Calculated properties

DFT-r2SCAN gives LaRhP (P2₁3) an average volume per atom of 20.9 Å³/atom.